Simulation summary

According to r2SCAN+rVV10, ikunolite (Bi4S3) [R-3m] (remark: metallic, and in good metals electrons carry most of the heat) has a K/G of 2.27, a longitudinal wave speed cL of 2.74 km s⁻¹, a transverse elastic wave velocity vt of 1.44 km s⁻¹, an average sound speed v_avg of 1.61 km s⁻¹, a ΘD of 157 K and a κ_min of 0.34 W/(m·K).